DFT results

CsBrF2 (Pnnm), at 4 GPa; PBEsol+D3; atomic volume: 20.7 Å³ per atom